Simulation summary

* antiferrodistortive STO, rhenium replacing titanium (Re_Ti), overall spin moment 0 μB when the defect charge is +3, 1 μB when it is +2: HISS (remark: depends on the cell's size; may include a distortion of the host itself; such barriers missed their lab check, and real ones can be far lower) Marcus-theory energy barrier to electron capture, initial charge +3 0.13 eV, classical hole-capture energy barrier from the crossing of the configuration-coordinate curves, initial charge +2 0.37 eV, Marcus activation energy for hole capture by the defect in charge state +2 0.35 eV
* RuCl₄ on Ru(0001) with 11.8 preadsorbed H atoms per nm², slab area 1.02 × 10⁻¹⁴ cm² per cell: RPBE//rev-vdW-DF2 (remark: the same calculation in rev-vdW-DF2 missed its lab check on clean surfaces) Ead (negative = bound) -1.63 eV
* amorphous InGaZnO_x (In/Ga/Zn molar ratio 4/1/1), O atom (neighbours In at 2.10 Å (which has 6 O), In at 2.13 Å (6 O), In at 2.18 Å (5 O), In at 2.39 Å (4 O); 3.07 Å from the defect) at an O vacancy (charge 0; the missing O was bonded to 4 In; nearest metals In at 1.9 Å, In at 2.2 Å, In at 2.3 Å, In at 2.7 Å and In at 3.9 Å), convolved with a 1 eV broadening function, energies calibrated on the observed peak of ZnO: r2SCAN with a full core hole (remark: not checked against measurements; a learned potential made the glass) O K-edge absorption cross section at the 1st of 2 peaks 0.54 Mb, oxygen K-edge photoabsorption cross section at peak 2 of 2 1.10 Mb
* fluorinated monoclinic HfO2(001), with 7.6 bridging F per nm², C atom (bonded to 3 H and Si; one of 2 alike) of intact adsorbed SiMe2(NMe2)2, coverage 0.95 per nm²: r2SCAN ΔSCF on r2SCAN+rVV10 geometries (remark: not checked against measurements; one of several forms of this termination; the surface is metastable, as it has a lower form) C 1s core-electron binding energy shift (ΔCEBE) from C with 3 H and one Si as bonded neighbors in an isolated Me2Si(NMe2)2 molecule 0.35 eV, initial-state contribution to the C 1s core-level shift relative to C bonded to 3 H and Si in gas-phase SiMe2(NMe2)2 1.18 eV, final-state screening contribution to the C 1s core-level shift vs C bound to 3 H and one Si in gaseous bis(dimethylamino)dimethylsilane -0.83 eV
* clean InP(110), reaction Sb2(g) → Sb2* (adsorption of a growth species), 1.47 nm² cell: HSE06-D3(BJ)//r2SCAN+rVV10 (remark: not checked against measurements) energy of adsorption (negative when energetically favourable) -2.25 eV
* hydroxylated hexagonal La₂O₃(0001) surface with 10.0 OH/nm², reaction O-H* + O-Zr(C5H5)(NMe2)2* → (O)2Zr(C5H5)(NMe2)* + HNMe2 (later ligand exchange; following O-H* + ZrCp(NMe2)3 → O-Zr(C5H5)(NMe2)2* + HNMe2; the grafted Zr is bonded to one O and one OH of the surface), slab model with a 1.20 nm² lateral cell: RPBE//r2SCAN+rVV10 (remark: r2SCAN+rVV10 missed its lab check on barriers; may be largely strain; other bonds change too) Ea,fwd, largest local-minimum-to-saddle rise 0.46 eV, ΔE‡_rev (adsorbed products) 0.48 eV
* bare Pd(111), C atom (bonded to 3 H and O) of intact adsorbed MeOH, coverage 0.95 per nm²: r2SCAN+rVV10 shortest C–H bond length 1.09 Å, maximum bond distance r_max(C–H) 1.10 Å, C–O bond length 1.44 Å, height above the topmost non-hydrogen atom of the adsorbate-free surface 3.0 Å
* amorphous ternary oxide containing indium and gallium in a mole ratio of 3 to 1, In atom (neighbours O at 2.05, 2.10, 2.11, 2.12 and 2.32 Å; nearest metal In at 3.08 Å; 2.45 Å from the defect) at an O vacancy (charge +2; the missing O was bonded to 2 In and 1 Ga; nearest metals Ga at 2.3 Å, In at 2.5 Å, In at 2.5 Å, Ga at 2.6 Å and In at 2.9 Å): r2SCAN ΔSCF (remark: not checked against measurements; a learned potential made the glass; without the cell's charged background, about 0.2 eV higher per unit of positive charge) ΔEB(In 3d) with respect to the pristine-film In average 0.79 eV